Computed values

## RbKPdBr₃Cl [Pm]
vdW-DF2 results
E_form: -1.50 eV/atom

## HfYB₄ [Pmmm]
rSCAN results
calculated band-gap energy: 0.00 eV

## YZn₂GaAl [Imm2]
MACE-MPA-0 (machine-learned potential) results
E_form: -0.43 eV/atom

## Ca₄S₃Se [P4/mmm]
SCAN+rVV10 results
volume per atom: 23.7 Å^3/atom

## HfScAu₈Zn₂ [P1̄], at 4.5 GPa
PBEsol results
volume per atom: 16.5 Å^3/atom

## OsGaTl [I4mm]
WC results
density of states within about 0.2 eV of the Fermi energy: 0.240 states/eV per atom
avg. Fermi velocity vF: 4.858 10⁵ m/s

## Hf₂TaSe₄Te₂ [P3m1]
rVV10 results
lowest zone-center optical phonon frequency (negative if imaginary): 17.96 cm⁻¹

## Rh₂PdAl [P4/mmm]
HSE06 results
E_form: -0.60 eV/atom